1. ordered Hf$_{0.8}$Ti$_{0.2}$C [Immm, No. 71], (100) plane strained biaxially by +1.6%, remaining dimensions unchanged: PBEsol electronic DOS in a window of about ±0.2 eV centered on the Fermi energy 0.149 states/eV per atom, strain energy per atom 10.88 meV per atom, mean biaxial stress (tension positive) 9.412 GPa
2. Mo$_2$Ag$_2$Cu intermetallic [I4mm, No. 107]: r2SCAN electronic DOS in a window of about ±0.2 eV centered on the Fermi energy 0.687 states/eV per atom
3. TaWTi$_2$Si$_4$ (tantalum tungsten titanium silicide) [Pmm2, No. 25], (100) plane strained biaxially by -2%: PBE electronic DOS in a window of about ±0.2 eV centered on the Fermi energy 0.468 states/eV per atom
4. AsTe$_2$I [Pmma, No. 51]: PBEsol electronic DOS in a window of about ±0.2 eV centered on the Fermi energy 0.378 states/eV per atom
5. AuCr$_2$GaO$_4$ (gold chromium gallium oxide) [C2/m, No. 12]: PBE (remark: not the ground state) electronic DOS in a window of about ±0.2 eV centered on the Fermi energy 0.185 states/eV per atom, electron spin polarization in an energy window around E$_F$ 27.37 %, largest atomic spin magnetic moment 2.331 μ_B
6. LiMg7 [P-6m2], +1% biaxial strain in the (0001) plane, other dimensions held: PBEsol electronic DOS in a window of about ±0.2 eV centered on the Fermi energy 0.390 states/eV per atom, strain energy per atom 1.130 meV per atom, mean biaxial stress (tension positive) 0.832 GPa
7. ordered Ta$_{0.5}$Nb$_{0.5}$W$_{2.5}$Mo$_{0.5}$ [R3m, No. 160], (0001) plane strained biaxially by +1.6%, remaining dimensions unchanged: r2SCAN (remark: doubtful) electronic DOS in a window of about ±0.2 eV centered on the Fermi energy 0.380 states/eV per atom
8. ordered RuP$_{0.5}$As$_{0.5}$ [Pmc2$_1$, No. 26], under +6.75% shear between [010] and [001]: PW91 electronic DOS in a window of about ±0.2 eV centered on the Fermi energy 0.552 states/eV per atom
9. MnP-type IrSi [Pnma]: PBE electronic DOS in a window of about ±0.2 eV centered on the Fermi energy 0.386 states/eV per atom
10. TeSe$_3$ [P4/mmm, No. 123], uniaxial [001] strain of +0.8%: r²SCAN+D3(BJ) electronic DOS in a window of about ±0.2 eV centered on the Fermi energy 0.496 states/eV per atom, average Fermi velocity 12.67 10⁵ m/s, σ$_{uniaxial}$ (tensile > 0) 0.689 GPa
11. TiCuAl$_4$ intermetallic [Amm2, No. 38], (001) plane strained biaxially by +0.5%: PBE electronic DOS in a window of about ±0.2 eV centered on the Fermi energy 0.333 states/eV per atom, strain energy per atom 0.360 meV per atom, mean biaxial stress (tension positive) 0.920 GPa
12. ZrGa2-type Al$_2$Ti, uniaxial strain ∥ [010]: +2%, transverse dimensions constant: PBE electronic DOS in a window of about ±0.2 eV centered on the Fermi energy 0.451 states/eV per atom, strain energy per atom 3.777 meV per atom, σ$_{uniaxial}$ (tensile > 0) 3.952 GPa
13. Pb$_2$CdSn$_2$Te$_5$ (lead cadmium tin telluride) [P4mm, No. 99]: PBEsol (remark: doubtful) electronic DOS in a window of about ±0.2 eV centered on the Fermi energy 0.301 states/eV per atom
14. Ti$_2$TaMo$_3$ intermetallic [Cmmm, No. 65]: PBEsol electronic DOS in a window of about ±0.2 eV centered on the Fermi energy 1.083 states/eV per atom
15. RuNiSi$_2$ (ruthenium nickel silicide) [P4/mmm, No. 123], pressurized to 1.5 GPa: PBEsol electronic DOS in a window of about ±0.2 eV centered on the Fermi energy 0.335 states/eV per atom, average Fermi velocity 4.818 10⁵ m/s
16. InZr$_2$C MAX phase [P6$_3$/mmc, No. 194]: LDA (remark: doubtful: the average over energy may be far from the value at the Fermi level itself, and can even change the other way) electronic DOS in a window of about ±0.2 eV centered on the Fermi energy 0.288 states/eV per atom